Simulation summary

Y2Sc3InN6 (space group P2/m) / hybrid DFT (HSE06) / computed width of the largest electronic gap close to EF 1.578 eV / computed energy of the lowest unoccupied state relative to the highest occupied state 1.578 eV
FrCsMn2Br6 (space group P-6m2) / DFT (PBEsol) (remark: not the ground state) / mass density 4.929 g/cm3 / average distance from each atom to its closest neighbor 2.881 Å / a 7.577 Å / unit-cell edge length c 6.404 Å / Fr–neighbour distance averaged over the 12 closest atoms 3.854 Å / Cs–neighbour distance averaged over the 12 closest atoms 3.853 Å
Co3Fe4, film, in (001) orientation,, thickness ≈ 10 Å, indexed as {100} in the underlying cubic cell / DFT (PBEsol) / electron work function 4.09 eV
beta-ZrSi, In_Zr, sublattice concentration 1/12 / DFT (r2SCAN) / a 3.787 Å / cell parameter along the b axis 9.987 Å / unit-cell edge length c 3.760 Å / average distance from the dopant site to its 7 nearest neighbors 2.928 Å / change in cell volume per atom 0.900 %